First-principles data

[r²SCAN] CaLa3Zn2 intermetallic (P4/mmm, No. 123): bare conduction-electron plasma energy E_p = 2.36 eV, lowest bare plasma energy over all polarisations = 1.01 eV, lowest bulk plasmon energy = 11.08 eV, −ε_1/ε_2 at 633 nm = 0.55, solar absorptivity of the opaque material = 36 %, T_lum (film thickness 10 nm) = 28 %